SrPd$_{4}$Si$_{2}$ (#136), neutral interstitial palladium, 28-atom supercell; r²SCAN; electronic DOS in a window of about ±0.4 eV centered on the Fermi energy: 0.367 states/eV per atom
MgPd$_{2}$Cu (#123), neutral copper antisite on the palladium site, 32-atom supercell; PBEsol; electronic DOS in a window of about ±0.4 eV centered on the Fermi energy: 0.289 states/eV per atom
Pd$_{5}$Sn$_{2}$ (#72); HSE06; electronic DOS in a window of about ±0.4 eV centered on the Fermi energy: 0.295 states/eV per atom
MgLaPtGe$_{2}$ (#119); r²SCAN+rVV10; electronic DOS in a window of about ±0.4 eV centered on the Fermi energy: 0.244 states/eV per atom
γ-Ti3O5 (C2/c); LDA; electronic DOS in a window of about ±0.4 eV centered on the Fermi energy: 0.713 states/eV per atom
TiNi2Si6 (P-3m1); vdW-DF-cx; electronic DOS in a window of about ±0.4 eV centered on the Fermi energy: 0.383 states/eV per atom
IrSn2 (Fm-3m), Co substituting for Sn, 1 in 16; HSE06; electronic DOS in a window of about ±0.4 eV centered on the Fermi energy: 0.401 states/eV per atom; near-E$_{F}$ spin polarization: -2.08 %; total spin moment per cell: 2.598 μ_B; maximum local spin moment: 2.305 μ_B
Ti$_{4}$Mn$_{3}$Ir (#47); r²SCAN (remark: doubtful); electronic DOS in a window of about ±0.4 eV centered on the Fermi energy: 0.640 states/eV per atom; near-E$_{F}$ spin polarization: -68.23 %; Hill shear modulus: 79.41 GPa; Young's modulus (Voigt–Reuss–Hill average): 202.2 GPa; maximum local spin moment: 1.514 μ_B; Poisson's ratio (Voigt–Reuss–Hill average): 0.273
InSnSb (#156), gallium substitutional on tin, dopant: Ga, 25%; HSE06; electronic DOS in a window of about ±0.4 eV centered on the Fermi energy: 0.319 states/eV per atom
Pd4CuIn (C2/m), neutral Pd vacancy (next to 3 Cu, 2 In and 7 Pd), 36-atom cell; PBEsol; electronic DOS in a window of about ±0.4 eV centered on the Fermi energy: 0.580 states/eV per atom
Fe$_{3}$Ni$_{4}$Ga (#139); r²SCAN; electronic DOS in a window of about ±0.4 eV centered on the Fermi energy: 0.592 states/eV per atom; near-E$_{F}$ spin polarization: -48.61 %; maximum local spin moment: 3.034 μ_B
Ba$_{2}$CuGa$_{3}$Al$_{4}$ (#115), neutral gallium vacancy (4-fold site), 30-atom supercell; r²SCAN+rVV10; electronic DOS in a window of about ±0.4 eV centered on the Fermi energy: 0.374 states/eV per atom
D022 NbPd$_{3}$ (#139), silicon substitutional on palladium (site 1 of 2), dopant: Si, 6.67%; PBEsol; electronic DOS in a window of about ±0.4 eV centered on the Fermi energy: 0.554 states/eV per atom
SrHg$_{3}$ (#194), barium substitutional on strontium, dopant: Ba, 16.7%; optB88-vdW; electronic DOS in a window of about ±0.4 eV centered on the Fermi energy: 0.533 states/eV per atom
Ra$_{2}$VNbO$_{6}$ (#225), neutral oxygen vacancy, 30-atom supercell; r²SCAN-L (remark: not the ground state); electronic DOS in a window of about ±0.4 eV centered on the Fermi energy: 0.243 states/eV per atom; near-E$_{F}$ spin polarization: 88.26 %; total spin moment per cell: 8 μ_B; maximum local spin moment: 2.082 μ_B
Ca$_{6}$Ta$_{6}$W$_{2}$N$_{15}$Cl (#160); PBEsol; electronic DOS in a window of about ±0.4 eV centered on the Fermi energy: 0.391 states/eV per atom
Ba2Mg4InGa3 (P-4m2), Tl substituting for In, 1 in 4; HISS; electronic DOS in a window of about ±0.4 eV centered on the Fermi energy: 0.511 states/eV per atom
MgMo$_{2}$Si$_{2}$ (#127); LDA; electronic DOS in a window of about ±0.4 eV centered on the Fermi energy: 0.259 states/eV per atom
Nb$_{2}$W$_{2}$Se$_{7}$Te (#1), iodine substitutional on selenium (site 3 of 7), sublattice concentration 1/14; vdW-DF-cx; electronic DOS in a window of about ±0.4 eV centered on the Fermi energy: 0.432 states/eV per atom
Ba3SrAu4 (Im-3m); PBEsol; electronic DOS in a window of about ±0.4 eV centered on the Fermi energy: 0.708 states/eV per atom
TaTi$_{3}$Si$_{2}$Ge$_{2}$ (#25), zirconium substitutional on tantalum, sublattice concentration 1/4; LDA; electronic DOS in a window of about ±0.4 eV centered on the Fermi energy: 0.606 states/eV per atom
TiNbWAl$_{5}$ (#123), iron substitutional on tungsten, sublattice concentration 1/4; HSE06; electronic DOS in a window of about ±0.4 eV centered on the Fermi energy: 0.308 states/eV per atom; near-E$_{F}$ spin polarization: 2.08 %; total spin moment per cell: 4.238 μ_B; maximum local spin moment: 3.333 μ_B
NiZnAs (#216), cobalt substitutional on nickel, sublattice concentration 1/8; HSE06; electronic DOS in a window of about ±0.4 eV centered on the Fermi energy: 0.356 states/eV per atom
Ag$_{2}$Cu (#123), neutral nitrogen at an interstitial site, 24-atom supercell; HSE06; electronic DOS in a window of about ±0.4 eV centered on the Fermi energy: 0.247 states/eV per atom
Ta$_{10}$W$_{8}$CoRu (#139); r²SCAN+rVV10; electronic DOS in a window of about ±0.4 eV centered on the Fermi energy: 0.621 states/eV per atom; mixing energy relative to Ta$_{5}$W$_{4}$Ru and Ta$_{5}$W$_{4}$Co in the P4/mmm structure: 7.816 meV per atom
MnFe$_{5}$PtCo (#38); PBEsol; electronic DOS in a window of about ±0.4 eV centered on the Fermi energy: 0.867 states/eV per atom; near-E$_{F}$ spin polarization: 0.79 %; maximum local spin moment: 2.876 μ_B
Ti$_{2}$FeRh$_{5}$B$_{2}$ (#127); PBEsol; electronic DOS in a window of about ±0.4 eV centered on the Fermi energy: 0.745 states/eV per atom; near-E$_{F}$ spin polarization: -31.07 %; maximum local spin moment: 3.100 μ_B
MnPt$_{4}$Ni$_{5}$ (#83), neutral platinum vacancy, 30-atom supercell; BLYP; electronic DOS in a window of about ±0.4 eV centered on the Fermi energy: 1.315 states/eV per atom; near-E$_{F}$ spin polarization: -23.36 %; total spin moment per cell: 23.02 μ_B; maximum local spin moment: 3.337 μ_B
Ti$_{4}$P$_{3}$ (#220), arsenic substitutional on phosphorus, sublattice concentration 1/12; r²SCAN+SOC; electronic DOS in a window of about ±0.4 eV centered on the Fermi energy: 0.670 states/eV per atom
tetragonal Cr$_{2}$B, antimony substitutional on chromium, sublattice concentration 1/16; v2-sregTM; electronic DOS in a window of about ±0.4 eV centered on the Fermi energy: 0.783 states/eV per atom
AlSi$_{2}$O$_{6}$ (#21), neutral aluminum antisite on the silicon site, 36-atom supercell; BLYP; electronic DOS in a window of about ±0.4 eV centered on the Fermi energy: 0.644 states/eV per atom
USiSe (#139), bismuth substitutional on selenium, dopant: Bi, 25%; mTASK; electronic DOS in a window of about ±0.4 eV centered on the Fermi energy: 0.952 states/eV per atom; near-E$_{F}$ spin polarization: 72.99 %; total spin moment per cell: 7.575 μ_B; maximum local spin moment: 2.168 μ_B